Calculations on the adsorbed product of the step H2 → H* + H* (H2 dissociates at a bond to H) on W(110) slab with a p(2×1) array of O adatoms in threefold-coordinated hollows (½ monolayer) (areal coverage of 0.88 per square nanometer) with r2SCAN on r2SCAN+rVV10 geometries (remark: the product may have lower forms) yield a work function with the adsorbate of 5.23 eV.